Calculated properties

Crystal, Space group, System, Method, Remark, Result
CsCuSe4, P2_12_12_1, -, HSE06 hybrid DFT, -, theoretical widest gap near the Fermi level 1.986 eV; theoretical gap between filled and empty levels 1.986 eV
AgAlTe2, I-42d, "V substituting for Ag, 1 in 8", HSE06 hybrid DFT, -, lattice constant a 6.413 Å; lattice constant c 11.99 Å; mean distance from the doped site to its 4 nearest neighbours 2.781 Å; change in volume per atom -0.058 %
Ru3Ir2Co, P-3m1, -, HSE06 hybrid DFT, -, density of states within about 0.2 eV of the Fermi level 0.625 states/eV per atom; spin polarisation near the Fermi level 9.78 %; largest spin moment on one atom 2.215 μB
ZnAl2O4 spinel, Fd-3m, "Cd atom occupying a Zn lattice site, 1 in 8", r2SCAN meta-GGA, -, lattice constant a 8.117 Å; mean distance from the doped site to its 4 nearest neighbours 2.080 Å; change in volume per atom 1.430 %
Ru4Pt2CoNiAl8, I4/mmm, -, HSE06 hybrid DFT, doubtful: it includes the strain energy of another functional's geometry, energy of mixing from Ru2PtCoAl4 and Ru2PtNiAl4 in the P4/mmm structure -43.54 meV/atom
Nb5W2, I4/mmm, "(100) surface, 4.8 Å film", DFT (PBEsol), -, work function 3.65 eV
Ba3SiO5, I4/mcm, "Re atom occupying a Si lattice site, 1 in 4", TASK, -, theoretical gap between filled and empty levels 0.935 eV
Ta2Nb2W7Mo, P3m1, "neutral Nb vacancy (14-fold site), 36-atom cell, from the pure elements", HSE06 hybrid DFT, doubtful: it includes the strain energy of another functional's geometry, formation energy 4.99 eV